Simulation summary

low-cristobalite SiO2(101) carrying 4.9 single (Q³) SiOH groups per 100 Å², reaction O-H* + AlBr3 → O-AlBr2* + HBr (first ligand exchange), periodic cell with a 1.63 nm² cross section by RPBE//r²SCAN+rVV10 (remark: r2SCAN+rVV10 missed its lab check on barriers; a lower path may exist) → energy barrier, largest rise from a minimum to a saddle point 0.82 eV, transition-state energy relative to the separated reactants 0.08 eV, reverse activation barrier, highest minimum-to-saddle-point rise 0.52 eV
β-Si3N4(10-10) with surface group densities of 4.5 nm⁻² for NH2 and 4.5 nm⁻² for NH, etch step (*N)2Si(OH)2 + H2O(g) → (*N)Si(OH)3 + *NH (H2O breaking the Si-N back bond; once the site has reacted with 1 H2O), periodic slab with a lateral area of 1.32 nm² by rev-vdW-DF2//r²SCAN+rVV10 (remark: r2SCAN+rVV10 missed its lab check on barriers; a lower path may exist) → activation energy from the adsorbed state 2.17 eV, transition-state energy relative to the separated reactants 1.55 eV, reverse barrier 1.66 eV